β-Si3N4(0001) with 6.0 OH and 6.0 NH per nm², carrying the product of O-H* + Mo(PhEt)2 → O-Mo(PhEt)(PhEt·H)*, reaction Mo(PhEt)(PhEt·H)* + H2 → MoH(PhEt)(PhEt·H)* + H* (with that H on an atom that held the fragment), in-plane cell area 1.50 nm² | HSE06-D3(BJ)//r2SCAN+rVV10 (remark: not checked against measurements; a product has no bond to the surface, and might desorb; other bonds change too; the reference surface relaxed to a lower form; the slab has a lower form; the surface rearranged as it relaxed) | ΔE_r for forming the adsorbed products from the non-interacting reactants: -0.71 eV
methylated a-SiO₂ representing SiOCH, with surface densities of 2.8 nm⁻² for Si-CH₃ and 1.4 nm⁻² for OH, reaction OH* + PhPO3H2 → C6H6O3P* + H2O (PhPO3H2 = phenylphosphonic acid), in-plane cell area 1.45 nm² | optB88-vdW//r2SCAN+rVV10 (remark: not checked against measurements; one patch of a glass that a learned potential made; the slab may have a lower form) | ΔE_r for forming the adsorbed products from the non-interacting reactants: -0.94 eV | energy of the separated products relative to the separated reactants: -0.44 eV | net reaction energy with reactants and products at infinite separation and the surface annealed: -0.63 eV | desorption energy of the gaseous by-product: 0.50 eV
bare Ru(0001), reaction [C3H5O]* + HfCl4 → Cl* + [C3H5O]HfCl3* at a full inhibitor layer of acetone (bound by acetone → C3H5O* + ½ H2; 4.4 per nm²), 1.57 nm² cell | r2SCAN+rVV10 (remark: not checked against measurements) | ΔE_r for forming the adsorbed products from the non-interacting reactants: -0.93 eV
amorphous HfO₂ surface with an OH density of 6.7 nm⁻² and chemisorbed O-MoH(C₅H₅)₂* formed when MoCp2H2 reacts at O-H* and releases H₂, reaction MoH(C5H5)2* + H2 → MoH2(C5H5)2* + H* (with that H on an atom that held the fragment), in-plane cell area 1.19 nm² | r2SCAN+rVV10 (remark: not checked against measurements; a product has no bond to the surface, and might desorb; one patch of a glass that a learned potential made; other bonds change too) | ΔE_r for forming the adsorbed products from the non-interacting reactants: -1.08 eV
bare TiN(100), reaction Si2Cl6 → SiCl3* + SiCl3* at a full inhibitor layer of aniline (bound by aniline → C6H6N* + ½ H2; 4.5 per nm²), 1.78 nm² cell | rev-vdW-DF2//r2SCAN+rVV10 (remark: not checked against measurements; a product has no bond to the surface, and might desorb; other bonds change too; the inhibitors move aside, over an unknown barrier) | ΔE_r for forming the adsorbed products from the non-interacting reactants: 2.49 eV
Mo(110) (clean surface), reaction C8H20NSi* → CH2* + C7H18NSi* at a full inhibitor layer of butyl(dimethylamino)dimethylsilane (bound by SiMe2(nBu)(NMe2) → SiC8H20N* + ½ H2; 2.0 per nm²), in-plane cell area 1.54 nm² | r2SCAN+rVV10 (remark: this method missed its lab check on layers' densities and losses; the products may lie far above their lowest places) | reaction energy excluding product desorption: -0.30 eV
W(110) (clean surface), reaction C8H10N* + H2O → PhNMe2 + OH* at a full inhibitor layer of N,N-dimethylaniline (bound by PhNMe2 → C8H10N* + ½ H2; 2.0 per nm²), in-plane cell area 1.48 nm² | RPBE//r2SCAN+rVV10 (remark: r2SCAN+rVV10 missed its lab check on layers' densities and losses) | ΔE_r for forming the adsorbed products from the non-interacting reactants: 0.47 eV | energy of the separated products relative to the separated reactants: -0.85 eV | desorption energy of the gaseous by-product: -1.33 eV
Cu2O(100) with 5.6 bridging OH per nm² (a model of copper's native oxide), reaction Ru(EtCp)2 → C14H17Ru* + H* (by C-H scission, and then H2O leaves to the gas; Ru(EtCp)2 = bis(ethylcyclopentadienyl)ruthenium) at a full inhibitor layer of 3-hexyne (bound by hexyne + H* → C6H11*; 2.8 per nm²), 1.43 nm² cell | rev-vdW-DF2//r2SCAN+rVV10 (remark: not checked against measurements) | ΔE_r for forming the adsorbed products from the non-interacting reactants: 1.42 eV | energy of the separated products relative to the separated reactants: 1.34 eV
bare Cu(111), reaction SiC4H11* → C4H9* + SiH* + H* at a full inhibitor layer of butylsilane (bound by SiH3(nBu) → SiC4H11* + ½ H2; 6.1 per nm²), 1.48 nm² cell | optB88-vdW//r2SCAN+rVV10 (remark: r2SCAN+rVV10 missed its lab check on layers' densities and losses; other bonds change too; the products may lie far above their lowest places) | reaction energy excluding product desorption: 1.67 eV
hydroxylated wurtzite ZnO(0001), with 5.6 bridging OH per nm², reaction O-[C3H9Si]* + Hf(NMe2)4 → O-Hf(NMe2)3* + [C3H9Si]NMe2 (Hf(NMe2)4 = tetrakis(dimethylamido)hafnium) at a full inhibitor layer of (dimethylamino)trimethylsilane (bound by SiMe3(NMe2) + H* → SiC3H9* + C2H7N; 2.8 per nm²), 1.44 nm² cell | r2SCAN+rVV10 (remark: not checked against measurements; the polar slab has an unscreened field) | ΔE_r for forming the adsorbed products from the non-interacting reactants: 1.48 eV
Si(100)-(2×1), with one H on each dimer atom, carrying the product of RuO4 → RuO3* + O* (with further changes of bonds, opening one of the surface's Si-Si bonds, with one of its O inserted into a bond of the surface), reaction RuO(μ-O)2* + H2 → RuH(OH)(μ-O)2*, 1.18 nm² cell | r2SCAN+rVV10 (remark: not checked against measurements; other bonds change too; the precursor's own reaction is doubtful; the reference surface relaxed to a lower form; the surface rearranged as it relaxed) | ΔE_r for forming the adsorbed products from the non-interacting reactants: -1.37 eV
amorphous InGaZnO₄ with 6.9 OH per 100 Å² of surface, reaction O-H* + RuCp2 → O-Ru(C5H5)* + CpH (RuCp2 = bis(cyclopentadienyl)ruthenium), in-plane cell area 1.16 nm² | HSE06-D3(BJ)//r2SCAN+rVV10 (remark: not checked against measurements; one patch of a glass that a learned potential made; the slab has a lower form) | ΔE_r for forming the adsorbed products from the non-interacting reactants: 0.32 eV | energy of the separated products relative to the separated reactants: 1.88 eV | net reaction energy with reactants and products at infinite separation and the surface annealed: 1.68 eV | desorption energy of the gaseous by-product: 1.56 eV
amorphous MoO₃ with 4.1 × 10¹⁴ OH/cm² (model of Mo native oxide), reaction [C2H3O2]* + MoCl5 → Cl* + [C2H3O2]MoCl4* at a full inhibitor layer of acetic acid (bound by AcOH + OH* → C2H3O2* + H2O; 4.1 per nm²), in-plane cell area 1.46 nm² | HSE06-D3(BJ)//r2SCAN+rVV10 (remark: not checked against measurements; a structure isn't fully relaxed; one patch of a glass that a learned potential made; the reference layer relaxed to a lower form) | ΔE_r for forming the adsorbed products from the non-interacting reactants: -0.94 eV
bare C54-TiSi2(001), reaction C4H12NSi* → CH3* + C3H9NSi* at a full inhibitor layer of bis(dimethylamino)dimethylsilane (bound by SiMe2(NMe2)2 → SiC4H12N* + C2H6N*; 1.3 per nm²), 1.57 nm² cell | RPBE//r2SCAN+rVV10 (remark: r2SCAN+rVV10 missed its lab check on layers' densities and losses; the products may lie far above their lowest places; the slab has a lower form) | reaction energy excluding product desorption: 0.75 eV
Si0.5Ge0.5(100)-(2×1), with one H on each dimer atom, reaction PH2(tBu) → PH(tBu)* + H* (PH2(tBu) = (tert-butyl)phosphine), 1.22 nm² cell | optB88-vdW//r2SCAN+rVV10 (remark: not checked against measurements; one random arrangement of the alloy) | ΔE_r for forming the adsorbed products from the non-interacting reactants: -0.55 eV
amorphous Al2O3 with 7.2 F per nm², reaction Mo(PhEt)2 → Mo(PhEt)* + PhEt (Mo(PhEt)2 = bis(ethylbenzene)molybdenum), 2.22 nm² cell | rev-vdW-DF2//r2SCAN+rVV10 (remark: not checked against measurements; a structure isn't fully relaxed; one patch of a glass that a learned potential made; the slab has a lower form) | ΔE_r for forming the adsorbed products from the non-interacting reactants: 1.04 eV | energy of the separated products relative to the separated reactants: 1.58 eV | desorption energy of the gaseous by-product: 0.54 eV